Computed values

formula  symmetry  system  functional  result
Rb$_3$Ho$_2$TmO$_6$  C2/m  -  r2SCAN  m$_e$* (DOS) 1.3 m_0; effective conduction band density of states (300 K) 3.7e+19 cm⁻³; spacing of the two lowest CBs 0.93 eV; m$_h$ 2.2 m_0; hole DOS effective mass 6.7 m_0; N$_V$ (300 K) 4.4e+20 cm⁻³
Cs$_2$Li$_2$TiS$_4$  P4$_2$/mcm  -  r2SCAN+rVV10  calculated minimum vertical gap between the valence and conduction bands 2.82 eV
NaCd(BF$_4$)F$_2$  C2  -  r2SCAN+SOC  SOC-corrected r2SCAN band gap 4.94 eV
Sr$_3$Mn$_2$IrO$_9$  P-3m1  Ir-193 Moessbauer spectrometry  r2SCAN  Ir Mössbauer isomer shift with respect to iridium metal 0.36 mm/s
SrCa$_2$SbO$_6$  R-3  -  r2SCAN  magnitude of m$_s$(O) with SOC 0.16 Bohr magnetons; net spin moment μ$_S$ from a spin-orbit calculation 1.00 μB per formula unit
CrPtGa  Cm  -  r2SCAN  net spin moment μ$_S$ from a spin-orbit calculation 0.15 μB per formula unit
RbAsBrF3  P-1  -  r2SCAN  m$_e$* 2.90 m_0
TlAuH$_2$F$_8$  P-1  -  r2SCAN+rVV10 shifted to the HSE06 gap  calculated absorption onset relative to the band gap 1.09 eV; direct-transition absorption onset at α = 10 × 10⁴ cm⁻¹ 5.47 eV; direct contribution to the absorption coefficient at 589 nm 0.00 per μm; maximum theoretical PV efficiency for a 0.5-micrometer-thick absorber (direct absorption only) 3.8 %